First-principles data

PBE0 run on trigonal CrNa3I6 (P-31c) finished: largest local magnetic moment (spin contribution) = 3.241 Bohr magnetons
r2SCAN+rVV10 run on MnBr3 (R-3), spins ferromagnetic finished: largest local magnetic moment (spin contribution) = 3.972 Bohr magnetons
DFT-LDA run on orthorhombic HoSCl (Pmmn), external pressure of 2 GPa finished: largest local magnetic moment (spin contribution) = 3.965 Bohr magnetons
PBEsol+SOC run on orthorhombic CrAsSe (Pca2_1), AFM ↑↑↓↓ finished: largest local magnetic moment (spin contribution) = 2.832 Bohr magnetons, maximum on-site orbital magnetic moment (absolute value) = 0.010 Bohr magnetons, magnetic energy difference ΔE vs. the FM-start calculation = 62.12 meV per Cr atom
HISS run on Li14Mn2O9 (P-3) finished: largest local magnetic moment (spin contribution) = 4.119 Bohr magnetons
mBJ run on tetragonal MnCuRbTe2 (I-4m2), -2.4% [001] uniaxial strain finished: largest local magnetic moment (spin contribution) = 4.154 Bohr magnetons
r²SCAN run on Ba3NiO4 (R-3c), +1% uniaxial strain along [0001] finished: largest local magnetic moment (spin contribution) = 1.371 Bohr magnetons, strain energy per atom = 0.367 meV per atom, uniaxial tensile stress (negative in compression) = 0.830 GPa
HSE run on trigonal Mn2TiSe6 (P-3m1), external pressure of 1 GPa finished: largest local magnetic moment (spin contribution) = 3.706 Bohr magnetons
r2SCAN50 run on hexagonal LaCmBr3Cl3 (P-6), +1.5% [11-20] uniaxial strain finished: largest local magnetic moment (spin contribution) = 6.655 Bohr magnetons
HSE run on trigonal MnRaSeO6 (P312), external pressure of 6 GPa finished: largest local magnetic moment (spin contribution) = 2.890 Bohr magnetons
DFT-LDA run on LaCrCl2F4 (I4/mmm), -1% biaxial strain in the (001) plane finished: largest local magnetic moment (spin contribution) = 2.946 Bohr magnetons
r2SCAN+SOC run on tetragonal HoNaRb2F6 (I4/m) finished: largest local magnetic moment (spin contribution) = 3.818 Bohr magnetons, maximum on-site orbital magnetic moment (absolute value) = 0.954 Bohr magnetons
MS2 run on tetragonal CrCs4S4 (I-42m) finished: largest local magnetic moment (spin contribution) = 1.763 Bohr magnetons
HSE run on monoclinic InIrCa2O6 (C2/m), same cell size and shape as Sr2IrInO6 finished: largest local magnetic moment (spin contribution) = 1.267 Bohr magnetons
HISS run on Ti2Cu3 (I4/mmm) (remark: doubtful: the k-mesh, or the interpolation on it, may be too coarse) finished: largest local magnetic moment (spin contribution) = 0.796 Bohr magnetons
PBE+U run on rhombohedral Co3BiNa4O8 (R-3m) finished: largest local magnetic moment (spin contribution) = 2.560 Bohr magnetons